Simulation summary

RhPtAl2 in P4/mmm / DFT-HSE06 (remark: doubtful: it includes the strain energy of another functional's geometry) / formation energy referenced to the Pm-3m phases of RhAl and PtAl: -9.363 meV per atom
Al<sub>4</sub>RhPt<sub>3</sub> in Im-3m / SOGGA (remark: doubtful: the cell and its end members may not have kept one structure) / formation energy referenced to the Pm-3m phases of RhAl and PtAl: 15.60 meV per atom